DD-PBE0 on HSE06 geometries gives the Pd_Ga defect in zinc-blende GaAs (charge -1, spin 1, about C3v symmetry, nucleus: As with 4 Ga at 2.45 to 2.47 Å, 6.18 Å from the atom with the most spin, mean of 6 alike) (remark: the ground state is unsure; sensitive to the k-mesh; rough, as it's sensitive to the k-mesh) a CQ(⁷⁵As) of -8.17 MHz.